Compound	Symmetry	System	Theory	Remark	Result
ScRh4In3	I4/mmm, #139	(101) face, terminated by a half-occupied layer of In, with Rh, In, Rh and Sc beneath	DFT-r2SCAN	-	mean of the two principal surface stresses (tension positive) 2.3 N/m
C8H14ClGaN6S2	P-1, #2	vacant N site (Va_N), Wyckoff position 2i (0.2, 0.93, 0.91)	r2SCAN+rVV10 with HSE06 band edges	-	unpaired electron number in the q = +1 state 0.00; unpaired electron number in the q = 0 state 1
high-temperature BaSiO3	-	F on the O site (F_O), 4a site at x = 0.24, y = 0.61, z = 0.83, growth conditions giving the lowest defect formation energy	r2SCAN with HSE06 band edges	-	formation energy ΔEf with the Fermi level at the center of the bandgap 0.19 eV
BaMgTe2O7	Ama2	Cl on O's site, site 8c at 0.01 0.34 0.81, in the growth that favours it most	r2SCAN with HSE06 band edges	-	defect formation energy ΔHD,q (q = +1, EF = EV) -0.10 eV; defect formation energy ΔHD,q (q = 0, EF = EV) 2.85 eV; defect formation energy ΔHD,q (q = -1, EF = EV) 5.26 eV
Ge3O4	Pbam, #55	(010) face, Ge-terminated, with O and O beneath	DFT-r2SCAN	-	surface formation energy 0.19 J m⁻²
sphalerite ZnTe	-	Cl on the Te site (Cl_Te), in the growth environment that most promotes this defect	r2SCAN+rVV10 with HSE06 band edges	further charges may be stable	formation energy ΔEf with the Fermi level at the center of the bandgap 1.16 eV
Zr4AlC3	P63/mmc, #194	(10-11) face, Zr-terminated, with C (out of ZrC), Al, Zr, Zr, Zr, C, C, ZrC, Zr, Al, C and Zr beneath and, on the other side, Al-terminated, with Zr, Zr, C, ZrC, Al, C, Zr, Zr, Zr (out of ZrC), Zr, C, C, C and ZrC beneath	DFT-r2SCAN	-	surface energy averaged over both terminations 2.10 J m⁻²; average isotropic surface stress (positive = tensile) 2.0 N/m
LuY3O6	C2, #5	vacant O site (Va_O), Wyck. 4c, x/a = 0.14, y/b = 0.38, z/c = 0.26	DD-RSH-CAM	-	ε(−1/−2) − Ev 7.01 eV; Ec − ε(−1/−2) 0.01 eV